Calculated properties

crystal; space group; system; theory; remark; result
amorphous InGaO_x (In/Ga = 1/1); -; "In atom (bonded to 5 O; 3.57 Å from the defect) at an O vacancy (charge 0; the missing O was bonded to 1 In and 2 Ga; nearest metals Ga at 1.4 Å, In at 1.9 Å, Ga at 2.2 Å, In at 3.6 Å and Ga at 3.7 Å)"; HSE06 on r2SCAN geometries; "such values missed their lab check, which had only other elements; a learned potential made the glass"; quadrupole coupling C_Q of ¹¹⁵In -265 MHz
BN; F-43m; interstitial Cr, neutral; r2SCAN + T-matrix and Boltzmann transport; "this method missed its lab check; may not be converged in the phonon mesh; rough, as it's largely extrapolated to long waves; rough, as an atom is too loosely held to be harmonic"; lattice thermal conductivity at 300 K (1e21 defects/cm³) 27.0 W/(m K)
bare hexagonal La2O3(0001); -; "C atom (bonded to H and 2 C, and to La of the surface; one of 2 alike) of intact adsorbed aniline, coverage 0.83 per nm²"; r2SCAN ΔSCF on r2SCAN+rVV10 geometries; "its lab check passed, but had no case like this; a little less sure, as it converged slowly"; core-level C 1s binding energy (from the vacuum level of the adsorbate-free surface, calibrated to one measured line) 289.73 eV
amorphous indium gallium zinc oxide with an atomic ratio of In:Ga:Zn = 1:4:1; -; "Zn atom (bonded to 5 O; 3.32 Å from the defect) at interstitial H (charge -1; as a hydroxyl; nearest metals Ga at 2.5 Å, In at 2.7 Å, In at 2.8 Å, In at 3.2 Å and Ga at 3.2 Å)"; LAK on r2SCAN geometries; "such values missed their lab check; a learned potential made the glass; metals trap two of the electrons, and in HSE06 such forms are almost never as stable as charge +1"; quadrupole coupling C_Q of ⁶⁷Zn -13.2 MHz
amorphous In-Ga-Zn oxide (In:Ga:Zn = 3:2:1); -; "O atom (bonded to 2 In and 1 Ga; 3.70 Å from the defect) at an O vacancy (charge +2; the missing O was bonded to 2 In, 1 Ga and 1 Zn; nearest metals In at 2.3 Å, In at 2.3 Å, Ga at 2.3 Å, Zn at 2.4 Å and Ga at 3.6 Å)"; DFT-r2SCAN; "not checked against measurements; a learned potential made the glass; includes a lasting rearrangement of the glass; without the cell's charged background, about 0.2 eV higher per unit of positive charge; with the core hole its sign may differ"; "initial-state O 1s binding-energy shift (relative to its element's mean in the defect-free film) 0.17 eV; initial-state O 1s binding-energy shift (relative to the same atom without the defect) 0.13 eV"
zinc- and tantalum-doped TiO2 anatase (4 Zn and 8 Ta in place of titanium in 12 formula units); -; space group P-1, lowest-energy configuration sampled, fully relaxed at zero pressure; r2SCAN+rVV10; not checked against measurements; "mean bond length of Ta 1.970 Å; effective coordination number of Ta 5.7; mean bond length of Zn 2.067 Å; effective coordination number of Zn 5.3"
diamond cubic Si; Fd-3m; Au on Si's site next to interstitial Mn, charge +1, spin 3/2, about C3v symmetry, nucleus: Si with 4 Si at 2.33 to 2.36 Å, 6.01 Å from the atom with the most spin, mean of 3 alike; r2SCAN on HSE06 geometries; "may be spin-contaminated; sensitive to the k-mesh"; net spin on the atom (in its Voronoi cell) -0.021 electrons
the reaction RuCp2* → Ru(cyclo[CCHCHCHCH])(Cp)* + H* on Al-terminated RuAl(100) precovered with 16.1 H per nm²; -; 1.61 nm² cell; r2SCAN+rVV10//rev-vdW-DF2; "the same calculation in rev-vdW-DF2 missed its lab check on clean surfaces' barriers; the barrier may be too high, as the path starts above the reactants' lowest state; the barrier may be too low, as DFT didn't follow the whole path"; activation barrier from the adsorbed reactant 0.70 eV
carbon; Fd-3m, no. 227; (N(C) + As(C)) complex, charge +1, spin 1/2, about Cs symmetry, nucleus: C with 4 C at 1.48 to 1.55 Å, 1.48 Å from the atom with the most spin, mean of 2 alike; r2SCAN on HSE06 geometries; -; net spin on the atom (in its Voronoi cell) -0.005 electrons
fluorinated monoclinic HfO2(-111), with 18.3 F per nm², after 4.6 exchanges per nm² of O for 2 F; -; one impact of a neutral 25 eV Ar atom, incident along the normal, on a line that passes 0.85 Å from F 2.1 Å below the top and 1.61 Å from Hf 2.9 Å below the top, slab at 0 K, depths below the host's highest atom, negative above it; r2SCAN molecular dynamics; one trajectory, not a mean; "depth of the projectile (at 34.7 fs) 1.04 Å; depth of the projectile (at 39 fs) 1.35 Å; depth of the projectile (at 62.5 fs) 2.26 Å; depth of the projectile (at 110.1 fs) 2.35 Å; depth of the projectile (at 181.9 fs) 0.66 Å; depth of the projectile (at 223.9 fs) -0.55 Å"
hydroxylated α-quartz SiO2(0001) (9.7 geminal silanols/nm²); -; ordered monolayer of the silanetriol C11H27NO3Si (O-H* + R-Si(OH)3 → O-Si(OH)2R* + H2O, R = 11-aminoundecyl), grafting density 4.87 molecules/nm², 1 per simulation cell; rev-vdW-DF2; "the silanes aren't cross-linked; includes a rearrangement of the surface"; "number of gauche bonds in the tails 0 per cell; mean number of bonds to the surface 1 per molecule; bond length from the molecule's Si to the surface's O 1.63 Å"
N-substituted diamond (Fd-3m, N/(N+C) = 3.12%, N content 5.5×10²¹ cm⁻³); -; without spin-orbit coupling, r2SCAN cell size and shape kept as before doping, periodically spaced neutral dopants, local point group 3m; DFT-r2SCAN; not checked against measurements; "shift of the valence band edge on doping (aligned at the host's cores) -0.084 eV; spectral weight kept by the valence band edge 93 %; share of the valence band edge on N 6.5 %; spin splitting of the valence band edge (minority minus majority) 0.068 eV; shift of the conduction band edge on doping (aligned at the host's cores) -0.179 eV; spectral weight kept by the conduction band edge 69 %"
alpha-aluminum(III) oxide; R-3c, no. 167; Mo(Al), total magnetization (μB): 0 for q = -3, 1 for q = -4, metastable minimum for q = -3; DD-r2SCAN; "a lower electronic state was found; an unsure charge correction"; "transition level above valence band (-3/-4) 7.45 eV; transition level below conduction band (-3/-4) 2.70 eV"
molybdenum mononitride; Pnma, no. 62; C diffusing interstitially, C on the N site with that atom kicked out in the ground state, along the fastest diffusion direction, [001]; RPBE + harmonic transition-state theory on rescaled r2SCAN geometries and vibrations; "not checked against measurements; a lower path may have been missed; most of the impurity would be trapped at vacancies, so a measured diffusivity would be lower; reaching this path from the most stable site may cost more"; "log10 of the diffusivity in m²/s (100 °C) -51.5; log10 of the diffusivity in m²/s (400 °C) -31.4; log10 of the diffusivity in m²/s (800 °C) -22.1; activation energy of diffusion (Arrhenius slope at 400 °C) 3.34 eV; log10 of the diffusion prefactor D0 in m²/s (400 °C) -6.4"
the gas-phase ligand exchange ZrF4 + SiH2I2 → ZrF3I + SiH2FI; -; -; PW6B95-D3(BJ)//ωB97X-D3(BJ); not checked against measurements; activation enthalpy at 298 K (from separated reactants, singlet path) 30.6 kJ/mol
Cr at the [001] Σ13 (510) symmetric tilt grain boundary in bcc Mo; -; 1 solute atom per 0.76 nm²; DFT-r2SCAN; not checked against measurements; free-surface segregation energy from a substitutional site in bulk Mo (negative if bound) (solute left where the cleavage finds it) -0.87 eV
Rh(CH2CHCH2)(CO)2* → Rh(CH2CHCH)(CO)2* + H* on Rh(211) precovered with 7.5 CO/nm²; -; in-plane cell area 1.07 nm²; harmonic transition-state theory on optB88-vdW//rev-vdW-DF2; "the same calculation in rev-vdW-DF2 missed its lab check on clean surfaces' barriers; the layer rearranges into a higher form than its reference, and a lower one may exist; the barrier may be too high, as the path starts above the reactants' lowest state; may be too fast, as any rise to the separated fragments isn't counted"; "log10 of the forward rate constant in s⁻¹ (200 °C) 3.6; log10 of the forward rate constant in s⁻¹ (300 °C) 5.2; log10 of the forward rate constant in s⁻¹ (400 °C) 6.3"
amorphous InZnO_x (In/Zn = 1/2); -; "O atom (of a hydroxyl; neighbours Zn at 1.92 Å (which has 4 O), Zn at 2.02 Å (4 O), In at 2.34 Å (6 O); H at 1.031 Å; 1.03 Å from the defect) at interstitial H (charge +1; as a hydroxyl; nearest metals Zn at 2.3 Å, Zn at 2.4 Å, Zn at 2.5 Å, In at 2.6 Å and Zn at 2.7 Å), spectrum broadened by 1 eV, photon energies calibrated using the experimental ZnO peak"; LAK with a full core hole on r2SCAN geometries; "such values missed their lab check; a learned potential made the glass; includes a lasting rearrangement of the glass"; "onset of the O K-edge absorption (where the cross-section reaches 0.25 Mb) 533.49 eV; centroid of the O K-edge absorption (over 528 to 548 eV) 539.51 eV; peak energy of the O K-edge absorption (1st of 2 peaks) 536.2 eV; peak energy of the O K-edge absorption (2nd of 2 peaks) 540.0 eV"
germanium; Fd-3m, no. 227; substitutional Sb on the Ge site at the 90° Shockley partial dislocation, Burgers vector 1/6⟨112⟩, line along ⟨110⟩, glide plane (111), core structure: glide set, with the single-period reconstruction, one defect per 16.1 Å of line; DFT-r2SCAN; this method missed its lab check in Si; "binding energy to the dislocation (positive if they attract, Fermi level at mid-gap, charge -1 at the core and +1 in the bulk) 0.40 eV; binding energy to the dislocation (positive if they attract, charge +1) 0.22 eV"
the reaction H2O* + O* → 2 OH* on Si-terminated NbSi2(10-12) precovered with 13.7 O per nm²; -; 1.53 nm² cell; RPBE//rev-vdW-DF2; "the surface itself rearranges; the layer rearranges into a lower form than its reference; the layer rearranges into a higher form than its reference, and a lower one may exist; the layer has a lower arrangement that the search missed; may include a further rebuilding of the surface; the barrier may be too low, as DFT didn't follow the whole path"; activation barrier from the separately adsorbed reactants 0.06 eV
antipolar orthorhombic Pbca HfO2 with cation fractions of 9.38% gallium and 9.38% phosphorus; -; cell and ions relaxed to zero stress, single Hf26Ga3P3O64 SQS cell; HSE06 on r2SCAN+rVV10 geometries; not checked against measurements; energy relative to the monoclinic phase 195.1 meV per formula unit
single Mo atom adsorbed on Au(111) at a biaxial strain of −1.5%; -; -; transition-state theory on r2SCAN+rVV10; "not checked against measurements; the adatom is metastable, as it's lower once it enters or rearranges the surface; only a scale, as the barrier is under 3 kT"; "rate per path of hopping in the easiest direction (25 °C) 2.1e+11 s⁻¹; rate per path of hopping in the easiest direction (100 °C) 3.2e+11 s⁻¹; rate per path of hopping in the easiest direction (250 °C) 5.2e+11 s⁻¹; rate per path of hopping in the easiest direction (400 °C) 6.7e+11 s⁻¹"
[CH3][N]1[SiH]2[N]([CH3])[C]12[CH3] adsorbed on Ni(111); -; -; r2SCAN+rVV10//rev-vdW-DF2; "the same calculation in rev-vdW-DF2 missed its lab check on binding energies; some starts fell apart, so it may be short-lived"; "harmonic free energy of adsorption at 10 Pa (200 °C) -2.52 eV; harmonic free energy of adsorption at 10 Pa (300 °C) -2.24 eV; harmonic free energy of adsorption at 10 Pa (400 °C) -1.97 eV"
reaction Ta((CH3)3CN)(N(CH3)2)N* + H* → Ta((CH3)3CN)N* + HN(CH3)2* on N-terminated ε-TaN(10-11); -; -; harmonic transition-state theory on RPBE//rev-vdW-DF2; "the saddle is only one stage's, and another may be higher; DFT didn't follow the whole path"; "log10 of the forward rate constant in s⁻¹ (200 °C, per site at unit coverages) -7.4; log10 of the forward rate constant in s⁻¹ (300 °C, per site at unit coverages) -3.6; log10 of the forward rate constant in s⁻¹ (400 °C, per site at unit coverages) -1.0; log10 of the backward rate constant in s⁻¹ (300 °C, per site at unit coverages) 4.2"
one Sc atom on a free-standing GaS monolayer missing one S atom from its upper face; -; -; RPBE on r2SCAN+rVV10 geometries; "the same calculation in r2SCAN+rVV10 missed its lab check; a lower state that displaces an atom of the sheet isn't counted"; "binding energy (at its deepest site, against the free atom, positive if bound) 3.02 eV; energy relative to an adatom on the pristine sheet (at its deepest site) -2.23 eV"
Pt_1 on clean TaC(100); -; -; rev-vdW-DF2; the same calculation in r2SCAN+rVV10 missed its lab check on barriers; hopping diffusion barrier in the easiest direction 0.372 eV
wurtzite aluminium nitride; -; (Zn(Al) + Si(Al)) complex, lowest formation energy configuration for each q; DFT-HSE06; not checked against measurements; "transition level above valence band (+1/0) 0.44 eV; pressure coefficient of the transition level's height above the valence band (+1/0) -2 meV/GPa; pressure coefficient of the transition level's depth below the conduction band (+1/0) 46 meV/GPa"
the gas-phase protolysis NbCp(CO)4 + HCl → NbCl(CO)4 + CpH; -; -; PW6B95-D3(BJ)//ωB97X-D3(BJ); "the same calculation in ωB97M-V missed its lab check on activation energies; a lower saddle may exist"; activation enthalpy at 298 K (from separated reactants, singlet path) 141.6 kJ/mol
wurtzite GaN; P63mc; S on N's site next to interstitial N, in its lowest form at each charge; DD-r2SCAN; not checked against measurements; "relaxation volume (charge 0) 20.3 Å³; slope of the formation energy with tensile biaxial strain in the (001) plane (charge 0) -420 meV/%; slope of the formation energy with tensile strain under uniaxial stress along [100] (charge 0, minimum over orientations) -186 meV/%; slope of the formation energy with tensile strain under uniaxial stress along [100] (charge 0, maximum over orientations) -52 meV/%"
reaction Ru(EtCp)2* → Ru(cyclo[C(CH2CH3)CCHCHCH])(EtCp)* + H* on Ru(10-15) precovered with 5.9 O per nm²; -; in-plane cell area 1.69 nm²; RPBE//rev-vdW-DF2; "the layer rearranges into a higher form than its reference, and a lower one may exist; an adsorbate's ring lies on the surface, and has nearly left its metal; an adsorbed state may be short-lived; the search may have missed a lower arrangement of the layer; the reactant is unbound in this method, so this means little"; activation barrier from the adsorbed reactant 0.60 eV
the reaction Ni(CH2CHCH2)2* → Ni(CH2CHCH2)(CH2CHCH)* + H* on Ni-terminated δ-Ni2Si(100) (axes b < a < c) precovered with 4.8 I per nm²; -; 1.05 nm² cell; r2SCAN+rVV10//rev-vdW-DF2; "the same calculation in rev-vdW-DF2 missed its lab check on clean surfaces' barriers; close to its periodic image, so may depend on the cell's size"; activation barrier from the adsorbed reactant 0.73 eV
thermal ALD of Cu on Cu(111) from [Cu(N,N'-diisopropylacetamidinate)]2, then SiH4; -; doses: 10 Pa for 2 s then 100 Pa for 10 s, with 5 s purges, iPr-amd: N,N'-diisopropylacetamidinate; a mean-field microkinetic model on optB88-vdW//rev-vdW-DF2 (worse than guessing on published processes); "this model missed its lab check; the precursor already loosens a ligand as it lands; the model has no sink for the precursor's carbon, so any that stays limits growth; unlimited, CVD-like growth from an endless supply of gas, with solid SiC favoured"; net Cu growth per cycle (400 °C) 55000 atoms/nm²